First-principles data

Formula	Symmetry	Functional	Average volume per atom [Å^3/atom]
trigonal ordered Sr$_{0.25}$Ca$_{0.75}$Se	P3m1, No. 156	GGA-PBE	28.7
triclinic (SF$_{2}$)(SOF$_{2}$)	P1, No. 1	r²SCAN+D4	16.9
rhombohedral NaMnCrI$_{6}$ (sodium manganese chromium iodide)	R3, No. 146	r2SCAN meta-GGA	34.2
Ti2Ir2Al	I4/mmm	r2SCAN meta-GGA	14.5
triclinic La$_{2}$CrReO$_{8}$ (lanthanum chromium rhenium oxide)	P$\bar{1}$, No. 2	r2SCAN meta-GGA	13.3
orthorhombic KCuSc$_{2}$S$_{4}$ (potassium copper scandium sulfide)	Cmcm, No. 63	r2SCAN meta-GGA	20.2
rhombohedral CaBiO$_{3}$ (calcium bismuth oxide)	R3, No. 146	r²SCANh	14.8
tetragonal Cs$_{3}$Mn$_{2}$F$_{6}$ (cesium manganese fluoride)	I4/mmm, No. 139	r²SCAN+U	19.9
rhombohedral GdLu$_{3}$O$_{6}$ (gadolinium lutetium oxide)	R3, No. 146	GGA-PBE	14.3
orthorhombic NaCaMnO$_{4}$ (sodium calcium manganese oxide)	Fdd2, No. 43	r²SCAN+U	13.7
trigonal Zr$_{2}$AlN (zirconium aluminum nitride)	P$\bar{3}$m1, No. 164	r²SCAN+rVV10	16.3
orthorhombic MnTiN$_{2}$ (manganese titanium nitride)	Pna2$_{1}$, No. 33	r2SCAN meta-GGA	12.2